ωB97M-V/SMD//B3LYP-D4 run on intermediate in the aqueous cleavage of the W-N bond of WO2(OH)-NHWO2OH (a cluster model of the oxidised surface of a nitride of W) by HF2⁻, 3 further explicit waters, etchant at 1 mol/L, a path on which the metal first binds the new group; at this point: with the bond whole and a new group other than water on the metal finished: W-N Wiberg bond order (bond to the leaving group) = 0.47, intrinsic atomic orbital charge on the central W = 2.08 e, intrinsic atomic orbital charge on the leaving N = -0.93 e, W-F Wiberg bond order (new bond) = 0.46